We ran r2SCAN on an O atom (bonded to 3 In; 1.58 Å from the defect) at interstitial H (charge -1; as a hydroxyl; nearest metals In at 2.5 Å, Zn at 2.5 Å, In at 2.6 Å, In at 2.7 Å and In at 3.0 Å) in a-InZnO (In:Zn = 2:1) (remark: such values missed their lab check; a learned potential made the glass; it may ionize in a larger cell; metals trap two of the electrons, and in HSE06 such forms are almost never as stable as charge +1) and found that its C_Q(¹⁷O) is 4.52 MHz and its EFG asymmetry parameter η is 0.49.